First-principles data

(001)-oriented Sc2Ge surface [#129], 14.8 Å film / DFT (LDA) (remark: doubtful: it includes the strain energy of another functional's geometry) / γ_surf: 1.09 J m-2
(100)-oriented tetragonal MnRh2Sb surface, 8.2 Å film / r2SCAN+rVV10 (remark: doubtful: it includes the strain energy of another functional's geometry) / γ_surf: 1.73 J m-2
(11-20)-oriented LiCaGaF6 surface [#149], 5.1 Å film / DFT-PBEsol / γ_surf: 0.64 J m-2
(100)-oriented CaAl2Te4 surface [#97], 8.0 Å film / PET-MAD-S 1.6 (machine-learned potential) / γ_surf: 0.12 J m-2
(100)-oriented FeNi4Al surface [#12], 11.4 Å film / MACE-MPA-0 (machine-learned potential) / γ_surf: 2.55 J m-2
VMo4 [C2/m], (010) surface, 4.4 Å film / MACE-MPA-0 (machine-learned potential) / γ_surf: 2.58 J m-2
GaSn2Sb [I-42d], (110) surface, 9.0 Å film / optB88-vdW (remark: doubtful: it includes the strain energy of another functional's geometry) / γ_surf: 0.58 J m-2
(11-20)-oriented InGa4AsSb4 surface [#160], 8.6 Å film / BEEF-vdW (remark: doubtful: it includes the strain energy of another functional's geometry) / γ_surf: 0.40 J m-2
(10-11)-oriented ScCo6Ge6 surface [#191], 7.5 Å film / DFT-PBEsol / γ_surf: 1.82 J m-2
(110)-oriented RbAuSeS2 surface [#15], 10.9 Å film / DFT-PBEsol / γ_surf: 0.17 J m-2
(110)-oriented ScTi2Ru3 surface [#123], 8.7 Å film / mBEEF (remark: doubtful: it includes the strain energy of another functional's geometry) / γ_surf: 2.51 J m-2
PtCu3 [P63/mmc], (0001) surface, 10.6 Å film / MACE-MPA-0 (machine-learned potential) / γ_surf: 1.27 J m-2
(100)-oriented InMnF3 surface [#40], 8.1 Å film / BEEF-vdW (remark: not the ground state; doubtful: it includes the strain energy of another functional's geometry) / γ_surf: 0.20 J m-2
Cs4ZnAs2 [R-3m], (11-20) surface, 9.2 Å film / DFT-HSE06 / γ_surf: 0.23 J m-2
(100)-oriented SrAl2TiO6 surface [#15], 7.8 Å film / TM (remark: doubtful: it includes the strain energy of another functional's geometry) / γ_surf: 0.63 J m-2
(001)-oriented TaIr surface [#51], 14.4 Å film / r2SCAN+SOC (remark: doubtful: it includes the strain energy of another functional's geometry) / γ_surf: 2.58 J m-2
ferberite (FeWO4) [#13], (001) surface plane, 9.8 Å film / DFT-HSE06 (remark: doubtful: it includes the strain energy of another functional's geometry) / γ_surf: 0.84 J m-2
(110)-oriented Ti2W surface [#139], 9.0 Å film / r2SCAN+SOC / γ_surf: 2.24 J m-2
La3Ir [Pnma], (100) surface, 11.0 Å film / MACE-MPA-0 (machine-learned potential) / γ_surf: 0.80 J m-2
In2Sn [C2/m], (001) surface, 13.0 Å film / MS-B86bl (remark: doubtful: it includes the strain energy of another functional's geometry) / γ_surf: 0.35 J m-2
(110)-oriented NiB surface [#141], 6.2 Å film / DFT-HSE06 (remark: doubtful: it includes the strain energy of another functional's geometry) / γ_surf: 1.71 J m-2
(001)-oriented ZrCoGe surface [#62], 10.7 Å film / SOGGA (remark: doubtful: it includes the strain energy of another functional's geometry) / γ_surf: 2.73 J m-2
avogadrite (KBF4) [Pnma], (100) surface, 13.0 Å film / vdW-DF3-opt2 (remark: doubtful: it includes the strain energy of another functional's geometry) / γ_surf: 0.31 J m-2
(110)-oriented Fe2CoPtB2 surface [#42], 5.5 Å film / PET-OMat-S (machine-learned potential) / γ_surf: 2.09 J m-2
(110)-oriented CdBiS2Cl surface [#12], 11.3 Å film / r2SCAN+D3(BJ) / γ_surf: 0.48 J m-2
(11-20)-oriented Nb3VN4 surface [#156], 4.7 Å film / DFT-r2SCAN / γ_surf: 1.38 J m-2
(010)-oriented Sc3Cu surface [#71], 9.5 Å film / PET-OMAD-S (machine-learned potential) / γ_surf: 1.03 J m-2
(110)-oriented MgRh2In surface [#225], 8.9 Å film / DFT (LDA) (remark: doubtful: it includes the strain energy of another functional's geometry) / γ_surf: 1.83 J m-2
(100)-oriented ZrTiCu surface [#107], 9.2 Å film / DFT (LDA) (remark: doubtful: it includes the strain energy of another functional's geometry) / γ_surf: 2.29 J m-2
PdTe [R3m], (11-20) surface, 5.5 Å film / SevenNet-l3i5 (machine-learned potential) / γ_surf: 0.28 J m-2
(110)-oriented CuGaGe surface [#216], 6.1 Å film / DFT (LDA) (remark: doubtful: it includes the strain energy of another functional's geometry) / γ_surf: 1.06 J m-2
(110)-oriented Ba3ZnN2O surface [#123], 11.5 Å film / DFT-r2SCAN / γ_surf: 0.39 J m-2